Simulation summary

Compound & Symmetry & Case & Method & Remark & Result \\
\hline
monoclinic Mg₂GeSiN₄ & Pc & - & PBEsol+D3(BJ) & - & computed maximum gap around the Fermi energy 3.143 eV; computed energy gap between occupied and unoccupied states 3.143 eV \\
tetragonal LaRhSi₃ & I4mm & neutral silicon self-interstitial (Siᵢ), 25-atom supercell, referenced to the pure elements & PET-OMAD-S (machine-learned potential) & - & formation enthalpy 2.00 eV \\
orthorhombic ordered Hf₀.₇₅Zr₀.₂₅O₂ & Pmm2 & vanadium dopant on a hafnium site (site 1 of 2), 1/6 substitution & B3LYP & doubtful & computed maximum gap around the Fermi energy 3.048 eV; total magnetization of the cell 1 Bohr magnetons \\
tetragonal Na₆AsPSe₈ & P4̄ & - & DFT-PBEsol & - & bulk modulus K 23 GPa \\
rhombohedral InScO₃ & R3c & (112̄0)-oriented surface, 10.9-Å-thick slab & MACE-MPA-0 (machine-learned potential) & - & surface energy per unit area 1.32 J/m2 \\
rhombohedral In₄SnS₈ (stannum indium sulfide) & R3m & antimony dopant on a sulfur site (SbS) (next to 2 In and 1 Sn), 1/16 substitution & DFT-r2SCAN & doubtful: the moment doesn't fit the electron count, so bands are partly filled on this k-mesh & total magnetization of the cell 0.704 Bohr magnetons; maximum spin magnetic moment on a single atom 0.178 Bohr magnetons \\
WMoS2Te2 & P-6m2 & neutral S vacancy, 24-atom cell & DFT (LDA) & doubtful: the moment doesn't fit the electron count, so bands are partly filled on this k-mesh & computed energy gap between occupied and unoccupied states 0.000 eV \\
orthorhombic Li₂AgAlN₂ & Pmn2₁ & (100)-oriented surface, 8.0-Å-thick slab & HSE06@PBE & doubtful: the cells may differ in a second way, such as a distortion that only some of them made, so their differences needn't come from the stated change & computed minimum vertical band gap 2.140 eV \\
TiSn3O8 & C222 & Sb substituting for Sn (site 2 of 2), 16.7% Sb & DFT-PBE & - & cell length a 5.633 Å; b-axis lattice constant 10.42 Å; cell parameter along the c axis 5.640 Å; mean dopant-site bond length (CN = 6) 2.091 Å; per-atom volume change ΔV/V0 1.312 % \\
tetragonal InSn₃ & I4/mmm & - & DFT-r2SCAN & - & DOS near EF (about ±0.4 eV) 0.460 states/eV per atom \\
monoclinic TaSbNbVO₁₀ & Pm & - & DFT-PBE & - & V/N 16.2 Å^3/atom \\
tetragonal NiCuAl₂ & P4/mmm & (110)-oriented surface, 8.3-Å-thick slab & MACE-MPA-0 (machine-learned potential) & - & surface energy per unit area 1.23 J/m2 \\